We ran PBEsol ΔSCF on r2SCAN+rVV10 geometries on a surface Hf atom (bonded to 5 O and 2 F, and to F of the adsorbate; 1.4 Å below the adsorbate-free surface's top heavy atom) beside intact adsorbed BF3 on fluorinated (001)-oriented m-HfO2 slab with 7.6 bridge-bonded F atoms per nm² (surface coverage 0.95 nm⁻²) (remark: its lab check passed, but had no case like this; one of several forms of this termination; the surface is metastable, as it has a lower form; its calibration, in a metal, may not carry over; less sure for a transition metal in a compound) and found that its core-level Hf 4f7/2 binding energy (from the vacuum level of the adsorbate-free surface, calibrated to one measured line) is 22.83 eV.